Computed values

crystal; space group; case; functional; remark; result
α-cristobalite SiO2(101) with 4.9 single silanols per nm²; -; "reaction O-Hf(C5H5)(NMe2)2* + O3 → O-Hf(C5H5)(NMe2)(NMeCH2-OOOH)* (oxidant's insertion; following O-H* + HfCp(NMe2)3 → O-Hf(C5H5)(NMe2)2* + HNMe2; the grafted Hf is bonded to one O of the surface), 1.63 nm² cell"; r2SCAN+rVV10; "an electron probably moves on adsorption; the surface has already gained unpaired spins"; "ΔE_ZPE of the intrinsic activation barrier (adsorbed state → TS) -0.05 eV; ΔE_ZPE of adsorption, prior to reaction 0.02 eV"
the reaction cyclo[C(C(CH3)2)CHCHC(CH3)(O)CHCH]* → cyclo[C(C(CH2)(CH3))CHCHC(CH3)(O)CHCH]* + H* on Ru(10-11); -; -; optB88-vdW//rev-vdW-DF2; the same calculation in rev-vdW-DF2 missed its lab check; forward barrier Ea,fwd, referenced to the adsorbed reactant 0.48 eV
a shorted capacitor of polar (Pca21) Hf0.5Zr0.5O2 (111) between Ru(0001) electrodes; -; 6 cation planes thick, ordered alloy, hcp Ru strained to fit the film, abrupt single-domain model, polarization counted from cubic fluorite, with 1/4 O removed for each outermost cation at its top interface, at the top electrode; TASK on r2SCAN+rVV10 geometries; "the same calculation in r2SCAN+rVV10 missed its lab check; includes any change in the interface's bonding"; ferroelectric modulation of the electron barrier height (polarisation away from minus towards the electrode) -0.20 eV
InGaZnO4 with an amorphous structure; -; "Ga atom (bonded to 4 O; 2.67 Å from the defect) at interstitial H (charge -1; as a hydroxyl; nearest metals Ga at 2.7 Å, In at 2.8 Å, In at 2.8 Å, Zn at 2.9 Å and In at 2.9 Å)"; HSE06 on r2SCAN geometries; "such values missed their lab check; a learned potential made the glass; it may ionize in a larger cell; metals trap two of the electrons, and in HSE06 such forms are almost never as stable as charge +1"; nuclear quadrupole coupling constant C_Q of ⁷¹Ga 19.3 MHz
the reaction CH3N(CH3)CH2CN(CH3)CH3* → CH3N(CH2)CH2CN(CH3)CH3* + H* on Ni(111); -; -; harmonic transition-state theory on r2SCAN+rVV10//rev-vdW-DF2; the same calculation in rev-vdW-DF2 missed its lab check on barriers; "log10 of the forward rate constant in s⁻¹ at 200 °C 5.7; log10 of the forward rate constant in s⁻¹ at 300 °C 7.0; log10 of the forward rate constant in s⁻¹ at 400 °C 7.9; log10 of the reverse reaction rate per site in s⁻¹ at unit coverages and 300 °C 5.7"
beta-gallium oxide; C2/m; V_Ga, q = +2, S = 3/2, 4-fold coordinated Ga site with a mean O–Ga distance of 1.84 Å, approximate C1 symmetry; r2SCAN on HSE06 geometries; "a lower, rearranged state exists; the state is in doubt; the ground state is unsure"; "sum of Ga atomic spin populations -0.05 electrons; sum of O atomic spin populations 3.05 electrons"
H3PO4-aided reaction of Si(NHSiH3)2(NH2)-NH2 (SiN cluster model) with liquid water to break the Si-N bond; -; with 3 extra explicit water molecules and 1 M etchant, via an associative route; LC-ωPBE-D3(BJ)/SMD//B3LYP-D4; "this method missed its lab check; the change with temperature is unreliable; ωB97M-V's Si-N barriers are far below those from measured etch rates"; "log10(k_Eyring/s⁻¹) per bond at 80 °C with 1 mol/L etchant 1.8; log10(k_Eyring/s⁻¹) per bond at 160 °C with 1 mol/L etchant 4.0"
initially bare rutile TiO2(110) surface at HBr coverage of 1.7 nm⁻²; -; 1.15 nm² slab cell; r2SCAN+rVV10; sensitive to the slab's thickness; "⟨q_Bader⟩, added Br, CN_Ti = 1 -0.54 e; ⟨d(Br–Ti)⟩ for added Br bonded to 1 Ti 2.444 angstrom"
beta-silicon nitride; P63/m; Ti_Si–V_N complex, charge -3, spin 1, on the N site with 3 Si at a mean 1.74 Å, about Cs symmetry, nucleus: Si with 4 N at 1.65 to 1.76 Å, 3.31 Å from the atom with the most spin, mean of 2 alike; r2SCAN on HSE06 geometries; "the ground state is unsure; the isotropic part lacks core polarization"; "²⁹Si isotropic hyperfine coupling constant -25.6 MHz; anisotropic part b of the silicon-29 hyperfine interaction (where A∥ = a + 2b) -1.09 MHz"
wurtzite Al0.67Sc0.33N carrying Be on the cation sublattice at 2.08% site occupancy and O on the anion sublattice at 2.08% site occupancy; -; σ = 0, single SQS configuration, Al31Sc16BeN47O; DFT-PBEsol; -; c-axis longitudinal acoustic velocity with piezoelectric stiffening 8.44 km s⁻¹
diamond cubic Si; Fd-3m; interstitial Ir, net spin 0 μB at charge +1 and 1 μB at charge 0; DD-r2SCAN; "the spin is unsure; such values missed their lab check"; "vertical emission energy for radiative electron capture at charge state +1 0.80 eV; vertical defect-to-conduction-band transition energy, initial charge 0 1.00 eV; vertical optical emission energy, defect to valence band, charge 0 before capture 0.15 eV; vertical excitation energy from the VBM to the defect level, initial charge state +1 0.35 eV"
a free-standing (111) film of 5 cation layers cut from polar orthorhombic (Pca21) ZrO2; -; polar axis c, with 1 × (O replaced by 2 Cl) on each face per 46 Å² cell; one-shot HSE06 on r2SCAN+rVV10 orbitals and geometries; "not checked against measurements; it may have no barrier to the lower form; only metastable"; ionization energy shift with respect to the bare film (referenced to the bulk band edge, average of both faces) 0.63 eV
monoclinic HfO2; P21/c; Si on Hf's site next to a vacancy of O, charge -2, on the O site with 3 Hf at 2.04 to 2.14 Å, atom: O with 1 Si at 1.76 Å and 2 Hf at 2.05 to 2.17 Å, 1.8 Å from the defect; HSE06 ΔSCF on r2SCAN geometries; such values missed their lab check; "O 1s XPS chemical shift vs. the equivalent site in the defect-free crystal -0.30 eV; O 1s binding energy minus its site-averaged value in the defect-free lattice -0.56 eV"
dissociative electron attachment to gas-phase MoCl3I yielding I⁻ and MoCl3; -; -; CCSD(T)//ωB97X-D3(BJ); "not checked against measurements; some of this molecule's thresholds have a large triples correction"; thermochemical threshold Eth(0 K) -0.86 eV
cleavage of free SiH(SiH3)2⁺ into Si(SiH3)2 and H with the charge retained on the H fragment; -; -; ωB97M-V//ωB97X-D3(BJ); not checked against measurements; 0 K dissociation energy 9.15 eV
aqueous cleavage of the Si-O bond of Si(OSiH3)2F-OSiH3 (a cluster model of SiO2) by water (helped by NH4⁺); -; with 3 extra explicit water molecules and 1 M etchant, via an associative route; r2SCAN-D4/SMD//B3LYP-D4; "this method missed its lab check; the change with temperature is unreliable"; log10(k_Eyring/s⁻¹) per bond at 80 °C with 1 mol/L etchant 2.0
rutile tin dioxide; P42/mnm; F_O–In_Sn complex, charge 0, atom: F with 2 Sn at 2.15 to 2.16 Å, 1 In at 2.29 Å and 1 O at 2.67 Å, part of the defect; PBEsol ΔSCF on r2SCAN geometries; such values missed their lab check, which had only other elements; F 1s BE shift referenced to the fluorine-on-oxygen defect with charge +1 -0.54 eV
tetragonal (P42/nmc) Hf0.5Zr0.5O2 doped with 6.25 at.% Ge (cation basis); -; in-plane lattice fixed to the polar phase's (001) plane at -2% biaxial strain, most stable orientation of this phase, one Hf15Zr15Ge2O64 special quasirandom structure; DFT (LDA); the same calculation in r2SCAN+rVV10 missed its lab check; "εr^S (static, mean) 33.6; static ε^S33 in the film frame, with the fourfold axis in the film plane 40.9; lowest principal static κ at fixed strain 21.1; intermediate principal static dielectric constant at constant strain 38.0; largest principal static εr at constant strain 41.7"
C on O's site in a stack of monoclinic ZrO2(010) between TiN(001) electrodes with 5.5 more O per nm²; -; 10.0 Å from the electrode's outer plane at interface 1, in the monoclinic ZrO2, at a site bonded to 3 Zr, 9.2×10¹³ per cm²; DFT-r2SCAN; one site in one model; "charge state of the defect when the electrode sets the Fermi level -1 e; number of electrons transferred from the defect to the electrode (Bader) -0.34; atoms-in-molecules (AIM) net charge on the carbon atom -1.42 e; nearest-neighbour distance of the C atom (C–Zr) 2.08 angstrom"
Ir(CH2CHCH2)3/IrAl(110) with mixed Al/Ir termination; -; -; RPBE//rev-vdW-DF2; the same calculation in rev-vdW-DF2 missed its lab check; "surface binding energy of the adsorbate, Eb (negative if bound) 0.46 eV; formation energy relative to Ir(s), CH4(g) and H2(g) 12.22 eV"
Mo3Al(110); Pm-3n; outer planes as cut: Mo2/Al2/Mo2/Mo2 at depths of 0.0/0.9/1.8/2.6 Å; optB88-vdW//rev-vdW-DF2; not checked against measurements; workfunction 4.12 eV
gaseous Pt(CO)2(PH3); -; name: dicarbonyl(phosphine)platinum; ωB97M-V//ωB97X-D3(BJ); -; "proportion of Pt 5d character in the vertically ionised molecular orbital 41 %; proportion of P 3p character in the vertically ionised molecular orbital 17 %; proportion of C 2p character in the vertically ionised molecular orbital 14 %; proportion of O 2p character in the vertically ionised molecular orbital 11 %; proportion of C 2s character in the vertically ionised molecular orbital 5 %; proportion of P 3s character in the vertically ionised molecular orbital 5 %"
hydroxylated α-Al2O3(1-102) (4.1 terminal OH/nm², 4.1 bridging OH/nm²); -; "surface O atom (bonded to Al, and to Si of the adsorbate; accepting an H bond from O; level with the adsorbate-free surface's top heavy atom) beside the adsorbed product of the step O-H* + SiMe3(NMe2) → O-SiMe3* + HNMe2, coverage 0.82 × 10¹⁴ cm⁻²"; r2SCAN on r2SCAN+rVV10 geometries; the product may have lower forms; "ground-state q_Bader(O) -1.61 e; Bader charge on core-ionised O, counting the hole's positive charge -0.92 e"
[RuO(H2O)5]²⁺(aq) + HF(aq) ⇌ [RuF(OH)(H2O)4]²⁺(aq) + H2O; -; -; r2SCAN-D4/SMD//B3LYP-D4 with 12 explicit outer waters; not checked against measurements, and ωB97M-V/SMD's mean absolute error on binding constants is 1.8 log units; decimal logarithm of the equilibrium constant K at 25 °C 0.1